We ran r2SCAN+rVV10 on the silicon carbide (11−20) (4H type)/silver(001) interface and found that its spacing is 2.02 Å.